First-principles data

C (No. 227), substitutional Mn dopant, charge 0, spin 1/2, about D2d symmetry, nucleus: Mn with 12 C at 1.76 to 2.57 Å, part of the defect and with the most spin
functional: HSE06
remark: transition-metal guests' couplings missed their lab check; the orbital term is left out, and may be large
⁵⁵Mn principal hyperfine coupling constant of smallest magnitude: -161 MHz
intermediate-magnitude principal value of the ⁵⁵Mn hyperfine tensor: -161 MHz
largest-magnitude principal value of the ⁵⁵Mn hyperfine tensor: 242 MHz
core contribution to the isotropic hyperfine coupling A_iso(⁵⁵Mn): -260 MHz